First-principles data

At the LAK on r2SCAN geometries level, an In atom (bonded to 6 O; 2.79 Å from the defect) at interstitial H (charge +1; as a hydroxyl; nearest metals Ga at 2.3 Å, Zn at 2.4 Å, Zn at 2.6 Å, In at 2.8 Å and In at 2.8 Å) in amorphous InGaZnO4 (remark: such values missed their lab check, which had only other elements; a learned potential made the glass; includes a lasting rearrangement of the glass; the sign means little, as η is near 1) shows an indium-115 quadrupolar coupling C_Q of 141 MHz.
At the PBEsol + transition-state theory with r2SCAN vibrations level, Al–vacancy pair on the Zr sublattice in AlZr [Cmcm] (remark: the same calculation in r2SCAN missed its lab check on diffusion in compounds; its lowest form is Al vacancy plus 2 × Al on Zr's site; a lower path may exist) shows a log₁₀ of the defect's own diffusivity parallel to b (cm²/s, not multiplied by defect concentration) at 300 °C of -19.3.